At the r²SCAN level, TiNb14Cr (space group Cmmm) shows a theoretical band gap of 0.0 eV.
At the HSE06 level, AlWO4 (space group C2/m) shows a theoretical band gap of 2.3 eV.
At the HSE06 level, Sb2TeSe5 (space group Cmcm) shows a theoretical band gap of 0.0 eV.
At the HSE06 level, NaLiMoCl6 (space group P-31c) shows a theoretical band gap of 1.3 eV.
According to HSE06, Pu3Br7Cl (space group P3m1) has a theoretical band gap of 0.1 eV.
According to HSE06, Sr3Fe2CmO8 (space group Amm2) has a theoretical band gap of 1.0 eV.
According to r2SCAN+rVV10, C22H18Br2N2O8 (space group C2/m) has a theoretical band gap of 2.5 eV.
At the r2SCAN+U level, CeCr(AsO4)2 (space group P-3) shows a theoretical band gap of 2.1 eV.